DFT results

With r2SCAN+rVV10, we obtain for Cd4SeTe3 (Pmm2, #25) (-1.5% (100) biaxial strain) an average electron effective mass of 0.09 m₀. With GFN1-xTB (tight binding), we obtain for Al3PAs2 (Cc) a longitudinal sound velocity v_l (polycrystalline) of 5.735 km s⁻¹, a polycrystalline transverse sound velocity of 3.074 km s⁻¹ and a Debye temperature (elastic) of 367.6 K. Calculations on Au2PdIn (P4/mmm, #123) with DFT (PBEsol) yield a cell volume per atom of 17.0 A^3/atom. Calculations on TiAlNb5Ru7 (Amm2, #38) (+3% axial strain along [010] at fixed cross-section) with DFT (PBE) yield an average nearest-neighbor distance ⟨d_NN⟩ of 2.681 Å, a minimum distance from Nb to its nearest neighbors of 2.640 Å and a maximum distance from Nb to its first-shell neighbors of 3.378 Å.